Calculated properties

RuCo2Si6 (No. 164) | PBE | volume 13.6 Å3/atom
AlB5N6 (No. 38) | PBE+D3 | volume 10.1 Å3/atom
NbVS4, 2D form, uniaxial strain of -2% parallel to the shortest primitive vector | PBE | transverse in-plane strain ε_trans 0.657 %
LaSb5O12 (No. 166) | LDA | electron effective mass 1.18 m_e
NaLiCl2 (P4/mmm) | PBE | volume 20.3 Å3/atom
In2NP (No. 164) | WC | mean density of states in a window of roughly ±0.2 eV centred on E_F 0.401 states/eV per atom
alpha-BiB3O6, +1.5% (100) biaxial strain | PBE | electron effective mass 0.97 m_e
ordered Mg0.75Cd0.125Zn0.125O (No. 65) | revPBE+D3 | formation enthalpy -2.33 eV/atom
Ga2Al2GeO8 (C2/m), +1% uniaxial strain along [010] | PBEsol | lattice parameter a 11.88 Å | b lattice parameter 2.984 Å | c 9.276 Å | density 4.853 g cm⁻³ | average distance from each atom to its closest neighbor 1.847 Å | d_min(Ge–first shell) 1.844 Å
ordered TiSi0.5Ge0.5 (No. 47) | PBE (remark: without LO-TO splitting) | highest Γ-point phonon frequency 354 cm-1
Sb4TeSe (P-3m1) | PBEsol | lattice parameter a 4.165 Å | c 22.96 Å | density 6.678 g cm⁻³ | average distance from each atom to its closest neighbor 2.931 Å | d_min(Se–first shell) 2.909 Å | maximum first-shell bond length around selenium 3.151 Å
BaSrHf2O6 (P4/mmm) | PBE | volume 14.6 Å3/atom